[RPBE on r2SCAN geometries] Ta2AlC (P63/mmc, no. 194), vacancy-mediated Ca diffusion, from substitutional Ca on the Al sublattice plus an Al vacancy, the most stable pair having Ca on an Ta site (remark: the same calculation in r2SCAN missed its lab check; an upper bound): activation energy of diffusion at a fixed vacancy concentration = 0.77 eV
[RPBE on r2SCAN geometries] ZrSi2 (Cmcm, no. 63), vacancy-mediated Ir diffusion, on Zr's site, paired with a Zr vacancy, axes c < a < b (remark: the same calculation in r2SCAN missed its lab check; an upper bound): activation energy of diffusion at a fixed vacancy concentration = 3.38 eV
[optB86b-vdW on r2SCAN geometries] IrO2 (P42/mnm), Mg migration by the vacancy mechanism, on Ir's site, paired with a vacancy of Ir (remark: the same calculation in r2SCAN missed its lab check; a structure wasn't relaxed in its final electronic state): activation energy of diffusion at a fixed vacancy concentration = 4.82 eV
[RPBE on r2SCAN geometries] Ti2AlN (P63/mmc, no. 194), vacancy-mediated Ga diffusion, on the Al sublattice, in a pair with one Al vacancy (remark: the same calculation in r2SCAN missed its lab check): activation energy of diffusion at a fixed vacancy concentration = 0.64 eV
[PBEsol on r2SCAN geometries] WC (P-6m2, no. 187), vacancy-mediated Fe diffusion, on the W sublattice, in a pair with one W vacancy (remark: the same calculation in r2SCAN missed its lab check): activation energy of diffusion at a fixed vacancy concentration = 3.62 eV
[PBEsol on r2SCAN geometries] RuSi (Pm-3m), Al migration by the vacancy mechanism, on Ru's site, paired with a vacancy of Ru (remark: the same calculation in r2SCAN missed its lab check; may not be converged with the cell's size; an upper bound): activation energy of diffusion at a fixed vacancy concentration = 3.63 eV
[RPBE on r2SCAN geometries] NbAl3 (I4/mmm), Au migration by the vacancy mechanism, on Al's site, paired with a vacancy of Al (remark: the same calculation in r2SCAN missed its lab check): activation energy of diffusion at a fixed vacancy concentration = 1.62 eV
[PBEsol on r2SCAN geometries] Ru2Al3 (I4/mmm, no. 139), vacancy-mediated In diffusion, on the Ru sublattice, in a pair with one Ru vacancy (remark: the same calculation in r2SCAN missed its lab check; an upper bound): activation energy of diffusion at a fixed vacancy concentration = 3.01 eV
[DFT-r2SCAN] NbSi2 (P6222), Ru migration by the vacancy mechanism, on Nb's site, paired with a vacancy of Nb (remark: this method missed its lab check; an upper bound): activation energy of diffusion at a fixed vacancy concentration = 4.79 eV
[DFT-r2SCAN] TiSi2 (Cmcm, no. 63), vacancy-mediated Rh diffusion, replacing titanium, paired with a titanium vacancy, with a < c < b (remark: this method missed its lab check): activation energy of diffusion at a fixed vacancy concentration = 4.07 eV
[DFT-r2SCAN] RuTi (Pm-3m, no. 221), vacancy-mediated Cr diffusion, on the Ru sublattice, in a pair with one Ru vacancy (remark: this method missed its lab check; an upper bound): activation energy of diffusion at a fixed vacancy concentration = 4.27 eV